Computed values

1. monoclinic HfO2, nearest-neighbor Nb(Hf)–V(O) pair, O site, CN = 4 (Hf), d_avg = 2.20 Å, M = 2 μB (q = -1), 1 μB (q = -2): HSE06 (remark: such energies were too low in their lab check) E_abs for electron photoemission to the conduction band from q = -2 (vertical) 1.17 eV